Computed values

clean InN(0001)-(2×2) surface with In adatoms, neutral P atom on N's site, surface supercell of 1.30 nm²
functional: r2SCAN+rVV10
remark: includes a rearrangement of the surface
atoms-in-molecules charge of P, fourth atomic layer: -1.15 e